| compound | symmetry | functional | remark | result |
|---|---|---|---|---|
| YCuSe2 | P3m1 | r²SCAN | signs depend on the cell's orientation | d33 (SHG) -52.3 pm/V; d22 (SHG) 17.5 pm/V; d31 (SHG) 3.54 pm/V |
| SiSeS | No. 46 | r²SCAN | signs depend on the cell's orientation | d33 (SHG) -3.04 pm/V; d32 (SHG) -0.65 pm/V; d31 (SHG) -0.54 pm/V |
| ZnO | P63mc | r²SCAN | signs depend on the cell's orientation | d33 (SHG) -24.0 pm/V; d31 (SHG) 10.5 pm/V |
| Zn2VN3 | Cmc21 | r²SCAN | signs depend on the cell's orientation | d33 (SHG) 62.8 pm/V; d31 (SHG) -26.5 pm/V; d32 (SHG) -21.5 pm/V |
| ZrSnSi2O7 | No. 5 | r²SCAN | signs depend on the cell's orientation | d22 (SHG) 6.56 pm/V; d14 (SHG) -1.65 pm/V; d16 (SHG) -1.44 pm/V; d23 (SHG) 1.43 pm/V |
| Ca2ZnAsP | No. 36 | r²SCAN | signs depend on the cell's orientation | d33 (SHG) -20.4 pm/V; d32 (SHG) -6.60 pm/V; d31 (SHG) 2.68 pm/V |
| La2Mo2O9 | P1 | r²SCAN | signs depend on the cell's orientation | d11 (SHG) 3.39 pm/V; d23 (SHG) 1.28 pm/V; d31 (SHG) -1.14 pm/V; d13 (SHG) 1.04 pm/V; d12 (SHG) -0.97 pm/V; d33 (SHG) -0.94 pm/V |
| ordered Mg0.5Cd0.5Te | No. 31 | r²SCAN | signs depend on the cell's orientation | d33 (SHG) 32.2 pm/V; d31 (SHG) -14.3 pm/V; d32 (SHG) -12.6 pm/V |
| berlinite (aluminum orthophosphate) | No. 152 | r²SCAN | signs depend on the cell's orientation | d11 (SHG) 0.34 pm/V |
| Mg3In2Se6 | R3 | r²SCAN | signs depend on the cell's orientation | d33 (SHG) 18.9 pm/V; d11 (SHG) 12.6 pm/V; d31 (SHG) -5.43 pm/V; d22 (SHG) 0.10 pm/V |
| MgTe | F-43m | r²SCAN | signs depend on the cell's orientation | d14 (SHG) 10.4 pm/V |
| 2H-zinc(II) selenide | - | r²SCAN | signs depend on the cell's orientation | d33 (SHG) 24.8 pm/V; d31 (SHG) -9.86 pm/V |